Computed values

| crystal | case | theory | remark | result |
|---|---|---|---|---|
| Ge | substitutional Au (Au_{Ge}), lowest formation energy configuration for each q | HSE | the spin is unsure | principal value of the isotropic elastic dipole tensor, P, for q = 0 (positive = expansive) 2.2 eV |
| GaP | Hf interstitial (Hf_{i}), in the lowest-lying minimum on its diffusion path | GGA-PBEsol | not checked against measurements | triply degenerate eigenvalue of the elastic dipole tensor (q = +4, E_F = E_v, > 0 for dilatation of the crystal) 18.3 eV |